Calculated properties

UAuSb2 in P4/nmm, No. 129 by r2SCAN meta-GGA → formation energy -0.5 eV/atom